{"formula": "La3Y13", "sg": "Amm2", "xc": "DFT (r2SCAN)", "mean Bader basin volume (La) [Å³]": 39.1, "mean Bader basin volume (Y) [Å³]": 32.4}
{"formula": "Zr4Co4Ge7", "sg": "I4/mmm", "xc": "DFT (r2SCAN)", "mean Bader basin volume (Zr) [Å³]": 14.4, "mean Bader basin volume (Co) [Å³]": 12.1, "mean Bader basin volume (Ge) [Å³]": 17.3}
{"formula": "Na2InO2F", "sg": "Pmmn", "xc": "DFT (r2SCAN)", "mean Bader basin volume (Na) [Å³]": 7.8, "mean Bader basin volume (In) [Å³]": 12.1, "mean Bader basin volume (O) [Å³]": 14.8, "mean Bader basin volume (F) [Å³]": 16.2}
{"formula": "Sr2HfGeO6", "sg": "P4/mmm", "xc": "DFT (r2SCAN)", "mean Bader basin volume (Sr) [Å³]": 16.0, "mean Bader basin volume (Hf) [Å³]": 9.3, "mean Bader basin volume (Ge) [Å³]": 6.4, "mean Bader basin volume (O) [Å³]": 13.0}